First-principles data

According to LAK on r²SCAN geometries, an O atom (bonded to 2 Ga and 1 Zn; 2.49 Å from the defect) at an O vacancy (charge 0; the missing O was bonded to 2 Ga and 2 Zn; nearest metals Ga at 1.4 Å, Zn at 1.6 Å, Zn at 2.3 Å, Ga at 2.4 Å and Zn at 3.5 Å) in amorphous InGaZnO4 (remark: such values missed their lab check; a learned potential made the glass) has a C_Q(¹⁷O) of 4.26 MHz.